Simulation summary

Calculations on rhombohedral SrCaTe₂ (#166) with r2SCAN+rVV10 yield a valence-band separation Ev1 − Ev2 of 0.00 eV.
Calculations on Ba4Zr3TiO12 (I4mm) with DFT (r2SCAN) yield a valence-band separation Ev1 − Ev2 of 0.01 eV.
With DFT (r2SCAN), we obtain for orthorhombic Bi₃GaO₆ (#36) a valence-band separation Ev1 − Ev2 of 0.00 eV.
Calculations on orthorhombic Cs₃Li₂Br₅ (#44) with r2SCAN+rVV10 yield a valence-band separation Ev1 − Ev2 of 0.13 eV.